Calculated properties

Formula, Case, Theory, Remark, N(E) within ~0.4 eV of E_F [states/eV per atom]
zeta′-Au5Sn, "Na(Sn), 1 of 4 replaced", DFT-HSE06, doubtful, 0.280